Simulation summary

At the PBEsol level, Ta5GeB2 (space group No. 140) (at the r2SCAN equilibrium geometry) shows a ballistic conductance per unit area across the (001) plane of 0.355 ×10¹⁵ S/m², a ballistic conductance per unit area across the (100) plane of 0.407 ×10¹⁵ S/m², a ballistic conductance per unit area across the (110) plane of 0.403 ×10¹⁵ S/m², a ballistic conductance per unit area across the (101) plane of 0.396 ×10¹⁵ S/m² and a ballistic conductance per unit area across the (111) plane of 0.399 ×10¹⁵ S/m².

At the transition-state theory on optB88-vdW//r2SCAN+rVV10 (no better than guessing on published processes) level, the initial uptake of tricarbonyl(cycloheptatriene)molybdenum after the inhibitor butanal (100 Pa; a full layer wherever it stays) on Mo(110) (clean) vs. a-SiO2 (4.1 OH nm⁻²) (precursor partial pressure 10 Pa) (remark: r2SCAN+rVV10 missed its lab check on sticking probabilities; first steps on ideal surfaces, not a film's selectivity; one patch of a glass that a learned potential made; the limits are for a further step that takes 1 s or no time; the slab has a lower form; this approach missed its lab check on selectivity; uptake on Mo(110) may be too low; uptake on SiO2 may be too low) shows a lower limit of log10 r_uptake(Mo(110)) − log10 r_uptake(SiO2) at 150 °C of -45.8, a lower limit of log10 r_uptake(Mo(110)) − log10 r_uptake(SiO2) at 250 °C of -35.8, a lower limit of log10 r_uptake(Mo(110)) − log10 r_uptake(SiO2) at 350 °C of -30.5, an upper limit of log10 of the uptake rate on Mo(110) over that on SiO2 at 150 °C of -42.1, an upper limit of log10 of the uptake rate on Mo(110) over that on SiO2 at 250 °C of -32.2 and an upper limit of log10 of the uptake rate on Mo(110) over that on SiO2 at 350 °C of -25.4.

According to ωB97M-V/SMD//B3LYP-D4, aqueous Ga-P scission with HF as the etching species (Ga(OH)2(H2O)-PH2 cluster for GaP) (explicit solvation by 3 further H2O, 1 mol dm⁻³ etchant, mechanism in which the metal first coordinates the new ligand) (remark: this method missed its lab check; in ωB97M-V/SMD it lies below a neighboring minimum, so is no barrier from that side; includes the metal's uptake of water; the metal may hold too few waters) has a free energy at 25 °C of the third activated complex (cleavage of the Ga-P bond) with the separated reactants taken as zero of -18.6 kJ mol⁻¹.

According to transition-state theory on ωB97M-V//r2SCAN+rVV10, (cyclopentadienyl)trimethoxohafnium adsorbed on a-TiO2 slab with 4.1 surface OH per nm² (1.46 nm² supercell) (remark: not checked against measurements; one patch of a glass that a learned potential made) has an Arrhenius E_des for intact molecular desorption at 250 °C of 2.26 eV, a base-10 logarithm of the rate constant for desorption of the intact molecule in s⁻¹ at 150 °C of -3.1, a base-10 logarithm of the rate constant for desorption of the intact molecule in s⁻¹ at 250 °C of 2.1, a base-10 logarithm of the rate constant for desorption of the intact molecule in s⁻¹ at 350 °C of 5.6 and a base-10 logarithm of the rate constant for desorption of the intact molecule in s⁻¹ at 450 °C of 8.1.

According to ωB97M-V/SMD//B3LYP-D4, the second transition state in the aqueous oxidation of the Si-H bond of Si(SiH3)(OH)2-H (a cluster model of silicon) by H2O2 (3 further explicit waters, etchant at 1 mol/L, multistep oxidation; at this point: H-O forms, Si-H breaks, O-O breaks and H transfer) has a Wiberg bond order (WBO) of the silicon–hydrogen bond to the leaving group of 0.55, an IAO charge on the central Si atom of 1.32 e and a leaving-hydrogen IAO charge of -0.20 e.

According to PBEsol, bixbyite In2O3 (In(C2) site) has a d(In–O) for the 2 closest O atoms of 2.14 angstrom, a spring constant along the In–O axis for each of the 2 nearest O atoms of 5.8 eV/Å², a d(In–O) for the 3rd–4th nearest O atoms of 2.21 angstrom, a radial force constant per pair for the 3rd to 4th shortest In–O distances of 3.5 eV/Å², an interatomic distance r between In and its 5th–6th closest O atoms of 2.23 angstrom and a bond-stretching force constant k between In and its 5th through 6th closest O atoms of 3.3 eV/Å².

At the HISS level, an O vacancy occupied by a single H atom in amorphous In-Ga-Zn-O (In:Ga:Zn = 1:4:1) (site-averaged value) (remark: a learned potential made the glass; not checked against measurements) shows an energy of reaction per H for incorporation of H from H2 gas into the vacancy, q = 0 before and +1 after filling, EF at CBM (negative = exothermic) of 0.06 eV and an energy of reaction per H for incorporation of H from H2 gas into the vacancy, q = +2 before and +1 after filling, EF at CBM (negative = exothermic) of -1.31 eV.

At the PBEsol level, rock-salt LaSb (space group No. 225) (at the r2SCAN equilibrium geometry) (remark: without dispersion, so weakly bound layers or chains may lie too far apart) shows a ρ₀λ product (constant mean free path approximation) of 119 ×10⁻¹⁶ Ω m².

At the r2SCAN+rVV10 level, the reaction Si-C + H2 → Si-H + H-C of one molecule with one Si-C bond in amorphous SiBCN with 8% H (modelled as Si28B24N54C8H10) (at one 1.9 Å bond picked as typical, with the attacked Si bonded to 2 N and 2 C, and the leaving C to 2 B and 2 Si at angles of 95°, 115° and 130° to the bond, in the product) (remark: the glass is a bond-switching model) shows a Bader charge on Si at the site of attack of 2.90 e, a Bader charge q(C) of the leaving atom of -1.93 e, an AIM charge on the attacking hydrogen atom from the reactant molecule of -0.67 e and a Bader charge q(H) of the transferred atom of -0.04 e.

At the r2SCAN on r2SCAN+rVV10 geometries level, a C atom (in C10H24N3W; bonded to 3 H and N; one of 2 alike) of the adsorbed product of the step O-H* + W(NtBu)2(NMe2)2 → O-W(NtBu)2(NMe2)* + HNMe2 on α-cristobalite SiO2(101) with 4.9 single silanols per nm² (coverage 0.61 per nm²) (remark: the product may have lower forms) shows a net Bader charge of the carbon atom in the ground state of 0.37 e, a net Bader charge of the core-ionized carbon atom, core-hole charge included of -0.78 e, a Bader electron gain ΔN of the adsorbate in response to core ionization (overestimates the transferred charge) of 0.09 and an initial-state C 1s CLS range over like atoms (max − min) of 0.10 eV.

At the HSE06 on r2SCAN geometries level, an H atom (neighbours Ga at 1.63 Å (which has 4 O), In at 1.91 Å (5 O); nearest O at 2.32 and 2.42 Å) at interstitial H (charge -1; as H on metal; nearest metals Ga at 1.6 Å, In at 1.9 Å, Ga at 2.7 Å, Zn at 3.1 Å and Ga at 3.2 Å) in amorphous oxide with a metal composition of In:Ga:Zn = 2:2:1 (remark: such values missed their lab check, which had only other elements; a learned potential made the glass; usually not the lowest form at this charge) shows a ²H NMR quadrupolar coupling parameter C_Q of 0.088 MHz and a quadrupolar asymmetry of 0.09.

At the rev-vdW-DF2//r2SCAN+rVV10 level, the reaction O-H* + (O)2MoCl3* → (O)3MoCl2* + HCl (later ligand exchange; following O-H* + MoCl5 → O-MoCl4* + HCl and then O-H* + O-MoCl4* → (O)2MoCl3* + HCl; the grafted Mo is bonded to two O and one OH of the surface) on hydroxyl-covered α-Al2O3(0001) surface bearing 15.3 bridging OH groups nm⁻² (1.37 nm² surface cell) (remark: not checked against measurements) shows an energy cost of desorbing the gaseous product from the surface of 0.44 eV.

At the PBE0-D3(BJ)//ωB97X-D3(BJ) level, gaseous Fe(C2H4)(CO)3 (name: tricarbonyl(ethylene)iron) (remark: not checked against measurements; the double hybrid and the other functionals disagree) shows a VDE (anion) of 2.56 eV.

At the PBEsol level, vacancy-mediated Cu diffusion on the Co sublattice in alpha-Co (path: the lowest for long-range travel) (remark: a rival form or path lies close; the same calculation in RPBE missed its lab check) shows a lowest principal value of the elastic dipole difference, saddle point minus orientation-averaged ground state (positive = expansive) of -1.3 eV, a second-largest eigenvalue of the migration dipole tensor P_sad − ⟨Pgs⟩, ground state averaged over its orientations, positive sign for dilation of -1.0 eV and a largest principal value of the saddle-point elastic dipole tensor relative to the orientationally averaged ground-state dipole tensor (positive for lattice expansion) of 9.2 eV.

According to LDA, monoclinic (P21/c) ZrO2 with La on 6.25% of the cation sites and H on 3.12% of the anion sites (stress-free, one quasi-random Zr30La2O62H2 cell) (remark: not checked against measurements) has a shortest lattice parameter of the pseudocubic cell of 5.113 angstrom, a middle pseudocubic lattice parameter of 5.210 angstrom and a longest pseudocubic axis of 5.248 angstrom.

According to HSE06, HfO2:Nd (Pca2₁, 12.5% cation-site substitution, 3.12% of O sites vacant for charge balance) (zero pressure, one Hf28Nd4O62 SQS) (remark: not checked against measurements; the polar phase is strongly distorted) has a unit-cell parameter a of 5.249 angstrom, a cell parameter b of 5.106 angstrom and a c-axis length of 5.156 angstrom.

According to RPBE, Ag_5 on Ru(0001)-(2×2)-O (0.25 ML, hcp sites) (most stable structure located, not reacted with the substrate) (remark: the same calculation in r2SCAN+rVV10 missed its lab check; a larger cell may hold a lower, longer shape) has an energy gain per atom on clustering of isolated adatoms (positive if clustering is favorable) of 0.03 eV, an energy cost of splitting off one atom as an isolated adatom of -0.07 eV, an excess energy per atom relative to the bulk metal of 0.30 eV, an average energy per atom needed to remove all atoms of the cluster from the surface to vacuum as free atoms of 1.72 eV and a dissociation energy into adsorbed 3-atom and 2-atom clusters of -0.02 eV.

According to rev-vdW-DF2//r2SCAN+rVV10, the reaction Ge2H6(g) → GeH3* + GeH3* (dissociative adsorption) at the two atoms of one dimer (bare Ge and bare Ge) on otherwise H-covered Ge(001)-2×1 (2.56 nm² cell) (remark: r2SCAN+rVV10 missed its lab check on barriers; other bonds change too; the product isn't quite the equation's) has a reverse activation barrier Ea(rev) of 0.85 eV.

At the r2SCAN+rVV10 level, the etch step *Ga + *OH + HF(g) + HF(g) → *Ga-F + HF(g) + H2O(g) (HF turning OH into H2O, with a second HF as the proton's relay) on (OH + H)/GaN(10-10) (1 OH per top Ga site, 1 H per top N site) (0.99 nm² surface cell) (remark: the saddle covers only a later part of the step; charges from the smooth valence density) shows a net atomic charge of the reacting Ga in the TS from Bader analysis of 1.73 e and a net atomic charge of the reacting O in the TS from Bader analysis of -1.36 e.

According to PBEsol, the band of the umbrella of SiH3 bonded to Si (one mode per cell) at the reacting site after the step SiH4(g) → SiH3* + H* (at the two atoms of one dimer (bare Si and bare Si)) on clean Si0.75Ge0.25(001)-2×1 (cell area 2.4 nm²) (remark: not checked against measurements; the product may have lower forms) has an absolute IR intensity A per cell (E-field perpendicular to the surface) of 97 km/mol.

According to harmonic transition-state theory on RPBE//rev-vdW-DF2, the reaction CH3C(CH)NCHCHN* → CH3C(C)NCHCHN* + H* on Al/Ni-terminated NiAl(110) has a log10 of the forward rate constant in s⁻¹ at 200 °C of 2.8, a log10 of the forward rate constant in s⁻¹ at 300 °C of 4.5, a log10 of the forward rate constant in s⁻¹ at 400 °C of 5.8 and a log10(k_rev/s⁻¹) at 300 °C, per site at unit coverages of 8.5.

At the ωB97M-V/SMD//B3LYP-D4 level, Ti–N bond scission by H2SO4(aq) in the Ti(OH)3-NHTi(OH)3 cluster model of an oxidized Ti nitride surface (1 M pre-complexed etchant, +3 explicit H2O, new metal-ligand bond forms first) (remark: this method missed its lab check; no saddle was found, so a constrained structure stands in for it; includes the metal's uptake of water; the metal may hold too few waters; forms with a further bridge, which can be much lower, were left out) shows an electronic energy of TS3 (Ti-N bond cleavage) relative to the separated reactants of -118.3 kJ mol⁻¹.

According to ωB97M(2) with measured sublimation enthalpies and rev-vdW-DF2's formation energy of the solid, the reaction TaI5(g) + 7/3 [AlI3]2(g) + 7 H2(g) → Al3Ta(s) + 5/3 AlI3(g) + 14 HI(g) (remark: the same calculation in ωB97M-V missed its lab check) has an enthalpy change of the reaction at 298 K of 13.18 eV.

According to PBE0-D3(BJ), the gas-phase reaction AlHI2 → AlHI + I has a r(Al-I), leaving ligand, reactant geometry of 2.459 angstrom, a summed Wiberg-Mayer bond order to the departing ligand of 1.13, a compliance-based force constant of the bond that breaks of 175 N/m, a net charge on the dissociating ligand in the undissociated reactant from Bader analysis of -0.74 e and an unrelaxed electronic dissociation energy of 365 kJ mol⁻¹.